trigonal BaGeTeO₆ (P312, no. 149) | r²SCAN | volumetric mass density: 5.45 g/cm^3 | cohesive energy per atom: 4.76 eV/atom
tetragonal Li₄OBr₂ (I4/mmm, no. 139) | an optimally tuned hybrid (PBE-based, with a spin-orbit correction) | calculated band gap indirectness (E_dir − Eg) from the optimally tuned hybrid: 0.05 eV
Zr3Fe4Si4 (Immm) | r²SCAN+rVV10 | maximum magnetic moment on an individual atom: 2.19 Bohr magnetons | μ_0M_s: 0.00 T | magnitude of the spin polarisation P at the Fermi energy: 0.00 % | energy gain of the FM state over the most stable alternative spin configuration: -24 meV per magnetic atom
hexagonal HoHg₃ (P6₃/mmc, no. 194) | r²SCAN | bulk elastic modulus: 72 GPa
Mg2Sn2As3P (C2), interstitial K | r²SCAN+rVV10 | excess volume of the cell with one added K atom over the pristine cell: 34.4 Å3 | change in total magnetic moment of the cell on adding one K atom: 0.00 Bohr magnetons
Sb8Se9S3 (P-1), Pd on Sb's site | r²SCAN+rVV10, against HSE06's band edges | donor ionisation energy (EC − ED): 1.20 eV | EA − EV: 0.28 eV | deepest defect level measured from the nearest band edge: 0.31 eV | defect PL peak position: 0.80 eV | classical energy barrier to non-radiative capture at the defect: 0.65 eV
alpha-Ta₂C(0001) slab | the study of adsorption in BEEF-vdW (on RPBE's structures) | BEEF-vdW ensemble uncertainty in the O adsorption energy: 0.30 eV
Rb2Zn5As4 (Cmcm), temperature: 300 | r²SCAN | c-axis lattice thermal conductivity at 300 K from the Boltzmann transport equation with r2SCAN: 1.60 W/m·K
orthorhombic Nb₂WMo (Immm, no. 71) | revTPSS | volumetric mass density: 11.75 g/cm^3 | density of states at the Fermi level: 0.58 per eV per atom
HfZr2O (Pnna), (210) surface | r²SCAN+rVV10 | surface energy per unit area: 2.09 J/m²
double perovskite Ba₂MgMoO₆ | r²SCAN+rVV10 for the defects, against the other code's G0W0 band edges | p-type doping limit above the G0W0 VBM: 1.17 eV | n-type doping limit below the G0W0 CBM: -0.57 eV
monoclinic Zr₂Ti₃Si₄(102) slab (P2₁/c, no. 14) | r²SCAN | surface energy per unit area: 2.15 J/m²
trigonal Co₂AlGe₂(112̄0) slab (P3̄m1, no. 164), NM calculation | r²SCAN | workfunction: 4.80 eV
L12 Ni₃Si(111) slab, NM calculation | r²SCAN | workfunction: 5.09 eV
hexagonal NaBa₃Ir₂O₉ (P6₃/mmc, no. 194) | r²SCAN | volumetric mass density: 7.38 g/cm^3 | formation energy ΔEcp relative to the most competing phases: -36 meV atom⁻¹ | cohesive energy per atom: 5.10 eV/atom
tetragonal WRu₃Si₂ (P4/mmm, no. 123), neutral vacant tungsten site | r²SCAN | change in net magnetic moment per vacancy: 0.00 Bohr magnetons
rhombohedral SmThCN (R3m, no. 160) | r²SCAN (remark: 4f moments left out) | magnetic moment per atom: 0.00 μB/atom
rhombohedral MnSn₂Se₄(0001) slab (R3̄m, no. 166) | r²SCAN+rVV10 | workfunction: 5.32 eV
WC-type TaN, Hf in dilute solid solution | GGA-PBEsol | solution energy of Hf on the Ta site: -1.88 eV | E_sol(Hf_Ta) at the solubility limit: 0.88 eV | change in supercell volume on replacing one tantalum atom with hafnium: 2.0 Å3
orthorhombic Mg₆PtAg₅(010) slab (Cmmm, no. 65) | r²SCAN | H₂O adsorption energy (r2SCAN): -0.65 eV | NH₃ adsorption energy (r2SCAN): -0.81 eV | H₂O adsorption energy minus NH₃ adsorption energy with the r2SCAN meta-GGA functional: 0.159 eV
Zr4MoNi (F-43m) | r²SCAN | cell volume per atom: 19.9 Å³ per atom
Y8Si11 (P-6m2), (11-20) surface | r²SCAN | workfunction: 3.65 eV
rhombohedral LuSF(011̄2) slab (R3̄m, no. 166) | r²SCAN | surface energy per unit area: 0.66 J/m²
Y3SbO6 (R-3) | HSEsol | calculated E_gap: 2.97 eV